First-principles data

At the r²SCAN level, TiTaB4 in No. 71 shows a Re(ε) at 633 nm of -6.7 and an imaginary part of the dielectric function at 633 nm of 18.